First-principles data

compound  system  method  d(B-Ge) of the new bond, product [Å]
(2×1) phase of H-covered Si(001)  reaction BCl3(g) + H* → BCl2* + HCl(g) (exchange with a surface group; the two bonds swap partners) at a surface Ge atom next to Si, periodic surface cell, 2.36 nm²  r2SCAN+rVV10  2.05